First-principles data

the study of doping limits (r²SCAN, against HSE06's band edges) gives tetragonal MgCdZn₂Te₄ (I4̄2m) an n-type doping limit below the conduction band minimum of 0.11 eV, an E_pin(p-type) − E_VBM of -0.18 eV and a minimum of the electron and hole doping limits of -0.18 eV.
DFT-r2SCAN predicts that a neutral N vacancy in γ-Nb4N3 (I4/mmm) has a change in net spin moment caused by a single vacancy of 0.00 μB.